First-principles data

Crystal; Symmetry; Case; Theory; Remark; Result; experimental value
MnS; Cmc21; -; hybrid DFT (HSE06); -; maximum spin magnetic moment on a single atom 4.327 μB; MnS (α, Fm-3m): ordered moment 5 μB (for Mn, low temperature, neutron diffraction)
Tl2PdHgCl6; C2/m; +1.5% shear strain between [001] and [010]; DFT (PBEsol); -; "ΔE vs. the undeformed cell 0.146 meV atom⁻¹; shear stress τ 0.112 GPa"; -
Nb (niobium metal); Im-3m; +1% biaxial strain parallel to (001); DFT-LDA; -; "DOS near E_F (about ±0.2 eV) 1.518 states/eV per atom; mean magnitude of the group velocity on the Fermi surface 5.608 10⁵ m/s; ΔE vs. the undeformed cell 2.643 meV atom⁻¹; half-trace of the in-plane stress tensor (compression negative) 2.267 GPa"; -
Au1 La1 Si2; R-3m; -; DFT (r2SCAN); -; "DOS near E_F (about ±0.2 eV) 0.165 states/eV per atom; mean magnitude of the group velocity on the Fermi surface 4.957 10⁵ m/s; directionally averaged bare plasma frequency 2.258 eV; ω_p (basal plane) 2.381 eV; Drude ħω_p (c-axis component) 1.990 eV; ρ × λ (directional average) 54.06 10⁻¹⁶ Ω m²"; -
Ba2 Mn2 O8 Sr1; R-3m; -; TASK; -; maximum spin magnetic moment on a single atom 1.880 μB; -
ZnSb (zinc monoantimonide); P-1; -; DFT (PBEsol); -; DOS near E_F (about ±0.2 eV) 0.087 states/eV per atom; -
Lu1 Mg2 Y3; P4/mmm; -; hybrid DFT (HSE06); -; DOS near E_F (about ±0.2 eV) 0.890 states/eV per atom; -
Ag1 Cu2 Pd1; P4/mmm; -; PET-OMAD-S (machine-learned potential); -; "elastic modulus C44 83.17 GPa; Voigt-Reuss-Hill Poisson ratio ν_VRH 0.353; polycrystalline P-wave velocity 4.514 km/s; shear sound speed (polycrystalline) 2.150 km/s; Debye temperature derived from elastic moduli 302.5 K"; -
As2 Ga3 In1 P2; Cm; -; hybrid DFT (HSE06); -; theoretical energy band gap 1.51 eV; -
Ga2 La1 Lu1 Zr1; I-4m2; at 4 GPa; DFT (PBEsol); -; DOS near E_F (about ±0.2 eV) 0.991 states/eV per atom; -
Ga1 Ge1 Si6; R3; -; DFT (PBEsol); -; "crystal density 3.488 g/cm³; mean distance to the closest neighbouring atom 2.368 angstrom; length of lattice vector a 9.588 angstrom; c-axis length 5.577 angstrom; average distance from the Ga site to its 5 nearest neighbors 2.570 angstrom"; -
Co1 Ru1 Ta6; Pm-3; -; DFT (PBEsol); without LO-TO splitting; highest phonon wavenumber at q = 0 (without LO–TO splitting) 274 cm^-1; -
Au3Ag; Pmm2; at 1.5 GPa; DFT (PBEsol); -; theoretical energy band gap 0.00 eV; -
Cu1 H2 K1; I-42d; -; hybrid DFT (HSE06); -; "length of lattice vector a 5.392 angstrom; c-axis length 7.563 angstrom; crystal density 3.162 g/cm³; mean distance to the closest neighbouring atom 1.978 angstrom"; -
kesterite CZGS; -; +3% biaxial strain parallel to (100); DFT (r2SCAN); -; average volume per atom 19.0 Å3/atom; -
Cu1 Ge1 In1 O4; I-4; -; MACE-MPA-0 (machine-learned potential); -; formation energy per atom -1.39 eV per atom; -